Simulation summary

r2SCAN meta-GGA run on FeNiO4Sn (space group Imma), neutral vacant Fe site, 28-atom cell finished: D(E) averaged from about 0.4 eV below to about 0.4 eV above EF = 0.164 states/eV per atom, spin polarization near the Fermi level = -99.85 %, total magnetization of the cell = 6 μ_B, maximum atom-resolved spin moment = 3.778 μ_B
r2SCAN-L run on Ti6Pb2O (space group P-3m1) finished: D(E) averaged from about 0.4 eV below to about 0.4 eV above EF = 1.023 states/eV per atom